Lu₄Pd₃ (space group I4/mmm) was studied in a learned potential, harmonic, on a structure that the potential relaxed and DFT didn't, where its lowest Γ-point optical phonon frequency from a machine-learned potential (negative if imaginary) equals 47 cm-1, its highest zone-centre mode wavenumber from an ML force field neglecting LO/TO splitting equals 136 cm-1, its lowest phonon frequency at cell-doubling wavevectors from a machine-learning potential (negative if imaginary) equals 24 cm-1, its most negative phonon frequency (MLIP, 0 if no imaginary modes) equals 0 cm-1, its phonon ω_max (MLIP) equals 139 cm-1 and its average vibrational frequency calculated with a machine-learned force field equals 89 cm-1.

the NiSi₂–Si junction (type A, Pt layer first, doping density N = 3 × 10²⁰ cm⁻³) was studied in VASP (PBE), where its Fermi-level penetration into the slab's own bands equals 0.00 eV, its log10 of ρ_c for the n-type contact equals -8.99 Ω cm² and its log₁₀ ρ_c (p-type) equals -8.99 Ω cm².

Within r2SCAN with spin-orbit coupling, Be4GaAsTe4 (space group Imm2) is found to have a r2SCAN VBM valley splitting of 0.000 meV.

Within r2SCAN+D4, AlGeSe (space group P3̄m1) is found to have a formation energy per atom of -0.57 eV atom⁻¹.

The neutral V_Cd defect in CdBeSiSe₄ (space group I4̄) (Cd-rich) was studied in r2SCAN+rVV10, where its defect formation enthalpy ΔH_f equals 3.61 eV.

antiperovskite Yb3SnO (space group Pm-3m) was studied in the free ion's multiplets, where its free-ion μ_eff of the f ion at 300 K equals 0.00 μB.

Within r2SCAN+rVV10, ThO2 (space group Fm-3m) is found to have a total magnetic moment per atom of 0.00 μ_B/atom.

Within r2SCAN+U ΔSCF, KBBr₄ (space group P4/nbm) is found to have an energy distance of the 5d state of divalent europium below the bottom of the conduction band of 1.32 eV.

The (001) surface plane of zinc(II) chloride (ZnCl₂) (space group P4₂/nmc) was studied in band alignment in G0W0 (on r2SCAN's bands), where its G0W0 ionization potential equals 9.84 eV and its electron affinity χ of the lowest-energy surface from G_0W_0 equals 3.20 eV.

Within PBE0, CsCaZrF₇ (space group Cmcm) is found to have a total magnetic moment per atom of 0.00 μ_B/atom.

Within r2SCAN+rVV10, CsGaS2-mC16 (space group C2/c) is found to have a calculated density of 3.67 g cm⁻³, a signed distance to the hull of all other phases (positive above) of 26 meV per atom and a cohesive energy E_c of 3.75 eV atom⁻¹.

Within r2SCAN+rVV10, anhydrous lithium hydroxide (LiOH) (space group P4/nmm) is found to have a formation energy per atom of -1.66 eV atom⁻¹. Experimentally, it has a formation enthalpy of -487.5 kJ/mol (298 K, reaction-solution calorimetry).